First-principles data

rhombohedral Zr$_2$CN (R-3m), (10-10) surface, 4.7 Å film by DFT-PBE => vacuum work function 4.1 eV
VPtNi (Imm2), (100) surface, 4.0 Å film by MACE-MPA-0 (machine-learned potential) => specific surface energy 2.2 J m-2
tetragonal PbTi$_2$SnO$_6$ (P4mm), O-site F (FO) (1-fold site), 16.7% F by DFT-r2SCAN (remark: doubtful) => lattice volume change on a per-atom basis -0.169 %
orthorhombic SnGePCl (Pmn2$_1$), isolated sheet, 2 layers by PBE+D2 => VBM depth below vacuum 5.6 eV